Computed values

According to CCSD(T)//PBE0-D3(BJ), the gas-phase reaction P(SiMe3)Cl2 → PCl2 + SiMe3 has a bond dissociation enthalpy at 298 K of 282.0 kJ/mol. According to r²SCAN, a freestanding 1.71-nm-thick (110)-oriented thin film of NiSi2 (No. 225) (9-layer slab) (remark: not checked against measurements) has an excess energy over the bulk crystal (0 K) of 0.117 eV/atom and an excess energy per nominal surface area (0 K) of 1.23 J/m². According to optB88-vdW//rev-vdW-DF2, Ir(cyclo-CCHCHCHCH)(CO)2* → Ir(CO)2* + cyclo-CCHCHCHCH* on Ir(211) (remark: the same calculation in rev-vdW-DF2 missed its lab check; no saddle, and the path may rise further) has an energy of the proposed path's top above the adsorbed reactant of 0.49 eV. At the PBE0-D3(BJ)//ωB97X-D3(BJ) level, gaseous Al(OiPr)3 (name: triisopropoxoaluminium) (remark: not checked against measurements) shows a vertical ionization energy of 9.33 eV, an adiabatic ionization energy of 8.93 eV, an adiabatic electron affinity of 0.25 eV and an anion vertical detachment energy of 1.58 eV. At the PBE0-D3(BJ)//ωB97X-D3(BJ) level, the gas-phase insertion RhH(CO)4 + SiH2 → Rh(SiH3)(CO)4 (remark: the same calculation in ωB97M-V missed its lab check on activation energies; a lower saddle may exist) shows a transition-state enthalpy at 298 K (relative to the separated reactants, singlet path, step 1 of 2) of -55.5 kJ/mol. At the rev-vdW-DF2//r2SCAN+rVV10 level, the reaction AlMe2(OiPr) → AlC4H10O* + CH3* (AlMe2(OiPr) = isopropoxodimethylaluminium) at a full inhibitor layer of aniline (bound by aniline → C6H6N* + ½ H2; 2.0 per nm²) on bare W(110) (1.48 nm² cell) (remark: not checked against measurements; a higher saddle may lie on the way) shows a transition-state energy (relative to the separated reactants) of -1.27 eV, an activation barrier (from the adsorbed state) of 0.13 eV and a shift of the transition-state energy by the inhibitor (inhibited less uninhibited surface, each at its best site) of 1.28 eV. At the HSE06 on r2SCAN geometries level, a Ga atom (bonded to 4 O; 3.42 Å from the defect) at interstitial H (charge -1; as H on metal; nearest metals In at 1.8 Å, In at 1.9 Å, Zn at 2.6 Å, Ga at 2.8 Å and In at 3.4 Å) in low-density non-crystalline InGaZnO4 (mass density 5.24 g/cm³) (remark: such values missed their lab check; a learned potential made the glass; usually not the lowest form at this charge; includes a lasting rearrangement of the glass) shows a quadrupole coupling C_Q of ⁷¹Ga of 13.4 MHz. According to r2SCAN+rVV10, the band of the rock of CH3 bonded to Si (the highest in wavenumber of 3 such; 3 modes per cell) at the reacting site after the step O-H* + SiMe3(NMe2) → O-SiMe3* + HNMe2 on Si(100)-(2×1):H,OH (one of each per dimer, OH at the same end of every dimer in a row) (supercell cross-section 1.2 nm²) (remark: the product may have lower forms) has a share of the named motion in the band of 77 %. According to HSE06 ΔSCF on r2SCAN geometries, a random atom in Ga2O3 (amorphous) (free of defects) (remark: not checked against measurements; a learned potential made the glass) has a core-level Ga 2p binding-energy shift (relative to its element's mean in the defect-free film, mean over 8 sites) of 0.06 eV, a core-level Ga 2p binding-energy shift (relative to its element's mean in the defect-free film, lowest of 8 sites) of -0.20 eV, a core-level Ga 2p binding-energy shift (relative to its element's mean in the defect-free film, highest of 8 sites) of 0.28 eV, a scatter (1σ) of the core-level Ga 2p binding-energy shift (over 8 sites) of 0.17 eV, a core-level Ga 2p binding-energy shift (relative to its element's mean in the defect-free film, mean over the 4 sites where it's bonded to 4 O) of 0.18 eV and a core-level Ga 2p binding-energy shift (relative to its element's mean in the defect-free film, mean over the 3 sites where it's bonded to 5 O) of -0.05 eV. At the HSE06 level, B on C's site next to F on C's site in 4H-SiC (P63mc) (4H polytype, charge +1, spin 1/2, on the quasi-cubic site of C and the quasi-cubic site of C, about C1 symmetry, nucleus: B with 4 Si at 1.87 to 1.96 Å, part of the defect, 4.9 Å from the atom with the most spin) (remark: this charge is never the stable one; in a test radical the isotropic part was over 25% off the all-electron value) shows an isotropic ¹¹B hyperfine coupling a of -1.24 MHz and an axial ¹¹B hyperfine coupling b (A∥ = a + 2b) of 1.37 MHz. According to r2SCAN+rVV10, the reaction Al(CH3)2* + F* + Al(CH3)3(g) → Al(CH3)3* + AlF(CH3)2(g) at a top Al atom (originally bonded to 5 F) on fivefold-coordinated site on the α-AlF3 (01-12) surface (1.92 nm^2 surface supercell) (remark: not checked against measurements; a state may be metastable; includes a rearrangement of the surface) has a reaction energy of the ligand's uptake of 0.88 eV. At the r²SCAN level, the Ni adatom on Si-terminated MnP-type NiSi(101) (top atoms shifted to the lowest form found in the cut's own cell) (remark: not checked against measurements; may depend on the cell's size; this form of the face wouldn't be stable in equilibrium) shows a Vineyard attempt frequency (across [010]) of 8.7 THz and a magnitude of the saddle's imaginary frequency (across [010]) of 3.4 THz.